[r²SCAN+U] EuMn2O5 (europium manganese oxide) in Pbam, orthorhombic: calculated band gap of the insulating spin channel = 3.33 eV
[r²SCAN+U] NiTi2O10P2 in P21/c, monoclinic: depth of the opposite-spin VBM below the overall VBM = 0.16 eV, opposite-spin CBM relative to the overall CBM = 0.01 eV
[r2SCAN] SrNiIrCu in R3m: cell volume per atom = 19.5 Å³ per atom
[r²SCAN+rVV10] KBiZnSe3 (potassium bismuth zinc selenide) in P21/m, monoclinic: cell volume per atom = 29.3 Å³ per atom
[r2SCAN] Ca-Rh-Pt-Al compound CaRhPtAl5 in Imm2, orthorhombic: absorptive part of the interband relative permittivity at 0.5 eV = 82, absorptive part of the interband relative permittivity at 0.75 eV = 44, absorptive part of the interband relative permittivity at 1 eV = 36, absorptive part of the interband relative permittivity at 1.25 eV = 33, absorptive part of the interband relative permittivity at 1.5 eV = 22, absorptive part of the interband relative permittivity at 2 eV = 15
[r2SCAN] PdAuZnIn in F-43m: density of states at the Fermi energy = 0.27 per eV per atom
[r²SCAN+U] Rb4MnF6 in R-3c: mean atoms-in-molecules (AIM) basin volume for Rb = 25.6 Å³, mean atoms-in-molecules (AIM) basin volume for Mn = 9.8 Å³, mean atoms-in-molecules (AIM) basin volume for F = 16.4 Å³
[r2SCAN] Sr-Pd-Ga-Sn compound Sr2Pd6GaSn in C2/m, monoclinic: volume-normalised absorption cross-section of a small spherical particle in water over 400–700 nm = 19 μm²/μm³, volume-normalised absorption cross-section of a small spherical particle in water over 700–1350 nm = 7.7 μm²/μm³